| crystal | symmetry | method | result | observed |
|---|---|---|---|---|
| UAl | No. 51 | r²SCAN | reflectance (λ = 450 nm) 65 %; reflectance (λ = 550 nm) 64 %; reflectance (λ = 633 nm) 64 %; reflectance (λ = 650 nm) 63 % | - |
| K2Ag2NiCl6 | No. 12 | r²SCAN+U+rVV10 | formation energy from the elements -1.25 eV atom⁻¹ | - |
| La2Ir2Ge2C | No. 12 | r²SCAN | bulk resistivity times mean free path along the axis where the product is largest 27.8 ×10⁻¹⁶ Ω m² | - |
| CaAg2ZrF8 | No. 47 | r²SCAN | occupation n_4d per Ag atom 10; mean energy of the filled silver 4d states measured from the valence band edge -0.63 eV; occupation n_4d per Zr atom 1.4; mean energy of the filled zirconium 4d states measured from the valence band edge -5.78 eV; occupation n_2p per F atom 5.7; mean energy of the filled fluorine 2p states measured from the valence band edge -4.16 eV | - |
| Ca3ZnSc3S8 | R-3m | r²SCAN | CIE 1976 lightness 49; CIE a* -1; CIELAB b* -8; chroma C* 8 | - |
| Na4PaF10 | No. 83 | r²SCAN | ab-plane hole mass 14 m_e; m*_h,∥c 3.8 m_e | - |
| AgAuSe | No. 9 | r²SCAN+rVV10 shifted to the HSE06 gap | index of refraction at 589 nm approximately perpendicular to the bc-plane 3.33; refractive index at 589 nm at 7° to the c axis 3.45; refractive index at 589 nm for light polarized along b 3.78 | - |
| Y2Ni2Sn | No. 127 | r²SCAN | occupation n_5p per Sn atom 3.0; centroid of the occupied Sn 5p PDOS (E_F = 0) -2.75 eV | - |
| rhombohedral BaCeO3 | No. 167 | r²SCAN + SOC | r2SCAN band gap with spin-orbit coupling 2.26 eV | BaCeO3 (Pnma): optical gap 3.1 eV (powder, onset of absorption edge, air-annealed, optical transmission) |
| Sr2AuF6 | No. 64 | r²SCAN | ΔE_hull 40 meV/atom; cohesive energy E_c 4.53 eV atom⁻¹; crystal density 5.60 g/cm3; ΔH_f (incl. SOC) -3.166 eV atom⁻¹ | - |
| Eu(NO3)3 | No. 14 | r²SCAN+rVV10 | mean atoms-in-molecules (AIM) basin volume for Eu 14.5 Å^3; mean atoms-in-molecules (AIM) basin volume for N 5.8 Å^3; mean atoms-in-molecules (AIM) basin volume for O 14.7 Å^3 | - |
| SrGd2F8 | No. 12 | r²SCAN | average QTAIM charge of Sr 1.77 e; average QTAIM charge of Gd 2.35 e; average QTAIM charge of F -0.81 e | - |
| La2RhP | No. 38 | r²SCAN | σ_abs/V for a small spherical nanoparticle in water at λ = 400–700 nm 14 μm²/μm³; σ_abs/V for a small spherical nanoparticle in water at λ = 700–1350 nm 5.2 μm²/μm³ | - |
| TiMnCu4In2 | P4/mmm | r²SCAN | interband imaginary permittivity ε″ at 0.5 eV 34; interband imaginary permittivity ε″ at 0.75 eV 23; interband imaginary permittivity ε″ at 1 eV 21; interband imaginary permittivity ε″ at 1.25 eV 24; interband imaginary permittivity ε″ at 1.5 eV 23; interband imaginary permittivity ε″ at 2 eV 16 | - |
| TmZnGa | No. 194 | r²SCAN | average QTAIM charge of Tm 1.53 e; average QTAIM charge of Zn -0.54 e; average QTAIM charge of Ga -0.99 e | - |
| Ca2ZrNi9 | No. 166 | r²SCAN | formation energy from the elements -0.17 eV atom⁻¹ | - |